When a kink in the step along [010] on the (100) surface of N1 Ti1 [Fm-3m] (unreconstructed (13 -1 3) surface, kinks 6.3 Å apart, terraces 9.1 Å wide, mean over both kink types) is calculated with RPBE on rescaled PBEsol geometries (remark: the same calculation in r2SCAN+rVV10 missed its lab check; a single point with large forces left, so relaxing it would change the energy), the kink formation energy is 459 meV.
When a kink in the step along [1-11] on the (110) surface of Al1 Ru1 [Pm-3m] (unreconstructed vicinal (6 5 -2) surface, kink spacing 8.6 Å, terrace width 8.0 Å, kink with 0.5 extra Al atoms relative to bulk and terraces) is calculated with DFT (PBEsol) (remark: not checked against measurements; not converged with the slab's thickness or the k-mesh; negative in at least one functional, perhaps from numerical error or the kinks' interaction; may include a rearrangement that the flat terrace's cell can't make; depends on the convention for the step's length, here its perpendicular projection), the kink formation energy (chemical potentials midway between the pure elements' limits) is -409 meV.